Q: What does r2SCAN+rVV10 give for Bi-site Pb (PbBi) in La5Cu2Bi intermetallic [I4/mcm] (1 in 4)?
A: The substitution energy E_sub is 0.65 eV.

Q: What does HSE06 give for the (110) surface of ZrTaRu [I4mm] (11.3 Å film)?
A: The workfunction is 4.09 eV.

Q: What does HSE06 give for the (010) facet of Sr2SnO2S2 [C2/m] (9.5 Å film)?
A: The CBM depth below vacuum is 1.56 eV.

Task: estimate the HSE06 result for Sc2TaBC [C2].
Answer: E_f -0.52 eV per atom

Q: What does HSE06 give for a neutral vacancy on the Ba sublattice (VBa) in barium niobium nickel arsenide (BaNbNiAs2) [I-4m2] (25-atom cell, from the pure elements) (remark: doubtful: it includes the strain energy of another functional's geometry)?
A: The formation energy E_f is 2.09 eV.

Q: What does HISS give for C-site Cl (ClC) in Ti2W4CN5 [P3m1] (1 in 4) (remark: doubtful: the cell isn't fully relaxed)?
A: The D(E) averaged from about 0.4 eV below to about 0.4 eV above EF is 0.183 states/eV per atom.

Task: estimate the r2SCAN+SOC result for Ti3Zn2Ga intermetallic [Cmmm] (remark: doubtful: it includes the strain energy of another functional's geometry).
Answer: E_f -0.35 eV per atom

Q: What does HISS give for a (0001)-oriented film of scandium nickel silicide (Sc2Ni6Si) (about 11 Å thick (on the ordered crystal's own axes), with Fe for the outermost Ni)?
A: The net magnetic moment μ is 0.83 μB per atom.

Q: What does AM05 give for the (10-10) facet of Ti3Pd3Ge2Si [P-62m] (5.7 Å film) (remark: doubtful: it includes the strain energy of another functional's geometry)?
A: The surface energy is 2.21 J/m2.

Task: estimate the r2SCAN result for HNiOCl [P63mc].
Answer: volume 12.3 Å3/atom

Q: What does HSE06 give for silver copper gallium sulfide (AgCu2GaS4) [Pmn21]?
A: The D(E) averaged from about 0.4 eV below to about 0.4 eV above EF is 0.516 states/eV per atom.

Q: What does r2SCANh give for Cl-site I (ICl) (site 5 of 6) in FrBrCl3 [P1] (1 in 18)?
A: The calculated largest gap near EF is 3.184 eV and the calculated highest occupied to lowest unoccupied eigenvalue gap is 3.184 eV.